First-principles data

F on O's site next to interstitial O in hexagonal La2O3 [P-3m1] was studied in r2SCAN (remark: F_O–O_i(-1) has rearranged away from the named sites), where its binding energy of the complex for F_O⁺ + Oᵢ²⁻ ⇌ (F_O-Oᵢ)⁻ (> 0 is attractive) equals 1.28 eV.

Within HSE06, the P–P complex (P_Ge–P_Ge) in zinc blende SiGe (an ordered alloy) (remark: P_Ge–P_Ge(0) can rearrange into a lower defect; P_Ge–P_Ge can rearrange into a lower defect; shallow levels aren't counted) is found to have a min. stable charge state of 0 e.

Within HSE06, P vacancy in Ca6Sb2AsP [P21/c] (remark: further charges may be stable) is found to have a (3+/2+) defect level above the top of the valence band of 0.12 eV, a (3+/2+) defect level below the bottom of the conduction band of 1.57 eV, a (2+/+) defect level above the top of the valence band of 0.76 eV and a (2+/+) defect level below the bottom of the conduction band of 0.94 eV.

Within r2SCAN, the HfZr₅N₃ (1 1 0) surface [Cmmm] (terminated by Zr over Zr, N, Zr and Zr and, on the other side, terminated by N over Zr, Zr, N, Zr and Hf) is found to have a mean surface energy γ of 2.03 J m⁻² and a mean direction-averaged surface stress (tensile positive) of 2.6 N/m.